Calculated properties

When the Cl-Sc pair (Cl_O–Sc_Zr) in baddeleyite (ZrO2) (defect charge +1, S = 1/2, O position (3 × Zr, d_avg = 2.09 Å), ~C1 point symmetry) is calculated with r2SCAN on HSE06 geometries (remark: this charge is never the stable one), the net spin on all the Cl atoms is 0.13 electrons, the net spin on all the O atoms is 0.89 electrons, the net spin on all the Sc atoms is -0.01 electrons and the net spin on all the Zr atoms is -0.01 electrons.